surface reaction WI$_2$_ads → WI_ads + I_ads on single-crystal W(110); optB88-vdW//rev-vdW-DF2 (remark: the same calculation in rev-vdW-DF2 missed its lab check; a bond is so stretched that an adsorbate may be little more than its pieces; the barrier may be too low, as DFT didn't follow the whole path; the top lies below the separated reactants or products); forward activation barrier from the adsorbed reactant: 0.11 eV
SiHCl$_2$ adsorbed on Si-terminated IrSi(011) (axes b < a < c) with 19.1 Ir per nm² adsorbed beforehand, supercell area of 1.57 nm²; rev-vdW-DF2 (remark: this method missed its lab check on clean surfaces; an adsorbed state may be short-lived); formation energy E$_f$ with respect to gaseous HCl, SiH$_4$ and H$_2$: -3.60 eV
Ta (space group Im-3m), Co on Ta's site at the 1/2⟨111⟩ 71° mixed dislocation, Burgers vector 1/2⟨111⟩, line along ⟨111⟩, glide plane (110), one defect per 8.5 Å of line; GGA-PBEsol (remark: the same calculation in r2SCAN missed its lab check); defect–dislocation binding energy, positive for attraction: 0.99 eV
Si0.5Ge0.5(100), with OH on each dimer's Si and H on its Ge, on alternate sides of the row, band of the antisymmetric deformation of CH3 bonded to Si (6 modes per cell) at the reacting site after the step O-H* + SiMe3(NMe2) → O-SiMe3* + HNMe2, 1.2 nm² cell; GGA-PBEsol (remark: one random arrangement of the alloy; the product may have lower forms); harmonic freq. (intensity-weighted avg.): 1375 cm⁻¹